First-principles data

r2SCAN+rVV10 gives RuGe(100)/lead telluride (100) an ideal work of separation of 1.56 J/m^2, a minimum interfacial distance of 2.67 Å and an interfacial dipole of 0.104 eV. r2SCAN+rVV10 predicts that P63/mmc Ti2AlN(0001) on P212121 BaSiO3(001) (remark: this method failed a lab check: work of separation) has an ideal work of separation of 0.969 J/m^2. r2SCAN+rVV10 predicts that lead sulfide (111)/barium triselenide (100) has an ideal work of separation of 0.499 J/m^2, a minimum interfacial distance of 2.31 Å and an interfacial dipole of -1.23 eV. r2SCAN+rVV10 gives P42/mnm CoGa3(100) on F-43m CdSe(110), fit 2 (remark: this method failed a lab check: work of separation) an ideal work of separation of 1.05 J/m^2. r2SCAN+rVV10 predicts that tungsten disilicide (001)/PmPo(100) has an ideal work of separation of 2.22 J/m^2, a minimum interfacial distance of 3.09 Å and a work function difference (WSi2 minus PmPo) of 1.27 eV. r2SCAN+rVV10 predicts that Ba2OTe(001)/triclinic HZO(001) [baddeleyite (001)] has an ideal work of separation of 0.862 J/m^2, a minimum interfacial distance of 2.71 Å and an interfacial dipole of -1.26 eV. r2SCAN+rVV10 predicts that Nb2AlC(0001)/gold(111) has an ideal work of separation of 4.08 J/m^2, a minimum interfacial distance of 2.73 Å and a work function difference (Nb2AlC minus Au) of -0.330 eV. r2SCAN+rVV10 predicts that Pm-3m ScF3(110) on F-43m InP(110) has an ideal work of separation of 0.858 J/m^2, a minimum interfacial distance of 2.23 Å and an interfacial dipole of 1.83 eV.